Simulation summary

When Cs4TlCl5 (I4) is calculated with r2SCAN+SOC (remark: doubtful), the electron effective mass is 1.51 electron masses. We ran MS0 on Mg2SeIBr (C2/m) (remark: doubtful) and found that its electron effective mass is 0.41 electron masses. We ran r2SCAN+rVV10 on SrInAlTe4 (P4/nbm) and found that its electron effective mass is 0.24 electron masses. We ran vdW-DF-cx on Sr5N2Se2 (C2/m) and found that its electron effective mass is 0.23 electron masses. When ordered ZnS0.25Se0.5Te0.25 (R3m) is calculated with DFT-r2SCAN, the electron effective mass is 0.14 electron masses. We ran DFT (LDA) on γ-H4NBr and found that its electron effective mass is 0.31 electron masses. We ran DFT-PBEsol on Na2Li2NpO5 (Cm) (remark: doubtful) and found that its electron effective mass is 4.40 electron masses. When K2HfH4F2 (Amm2) is calculated with rSCAN, the electron effective mass is 1.76 electron masses. We ran DFT-r2SCAN on Mg2MnCdS2Te2 (Cm) and found that its electron effective mass is 0.25 electron masses. When LaY2Sc3O9 (Cm) is calculated with DFT (LDA), the electron effective mass is 1.00 electron masses. When Tl2SnF2Br2Cl2 (C2/m) is calculated with r2SCAN+rVV10, the electron effective mass is 0.71 electron masses. When Cs2SnCl2At2 (I4/mmm) is calculated with DFT-r2SCAN, the electron effective mass is 0.29 electron masses.